Computed values

Au7Ag2 in P-31m, substitutional zinc impurity at the gold site (next to 6 Ag and 6 Au), substituted fraction x = 1/21 by r²SCAN+SOC (remark: doubtful) -> density of states within about 0.4 eV of the Fermi energy 0.289 states/eV per atom
PbGe3Sn8S8Te2Se2 in Cm by DFT-r2SCAN (remark: doubtful: the cell and its end members may not have kept one structure) -> ΔH_mix relative to Pb2Sn4S4TeSe (Cm) and Ge2Sn4S4TeSe (Cm) -1.199 meV/atom
Rb2Zn3S4 in Ibam, substitutional tellurium impurity at the sulfur site, substituted fraction x = 1/16 by DFT-PBEsol -> substitution energy E_sub 1.04 eV
Sm2CrMoO8 in I-4m2 by PBEsol+SOC -> magnetization M 0.99 μB/atom
In5Al2N3As4 in R3m, substitutional tin impurity at the indium site (site 5 of 5), substituted fraction x = 1/15 by DFT-r2SCAN -> substitution energy E_sub 0.38 eV
CaCrO3, (001) film, thickness ~8 Å, S replacing the outermost O atoms by DFT-HSE06 (remark: doubtful) -> EA 5.36 eV
Cs2NbSeCl5 in I4mm by GAM -> average high-frequency dielectric constant 3.194, n_avg (long-wavelength limit, mean over directions) 1.787
In2GaAs2Sb in I-4m2, (100) surface, 6.4 Å thick by DFT-PBEsol -> E_surf 0.54 J m⁻²
SrPb3Te4 in Cmmm by DFT-r2SCAN -> lattice parameter a 9.320 Å, b lattice parameter 13.18 Å, lattice constant c 4.653 Å
NbS in P3m1, In substituting for Nb, 1 in 18 by DFT-r2SCAN -> substitution energy E_sub 3.13 eV
Cs2NiBr5 in I4mm, (100) surface, 15.0 Å film by DFT-PBEsol -> E_surf 0.12 J m⁻²
Ca2CoC in I-42d, Ti substituting for Ca, 1 in 12 by MACE-MPA-0 (machine-learned potential) -> substitution energy E_sub 0.53 eV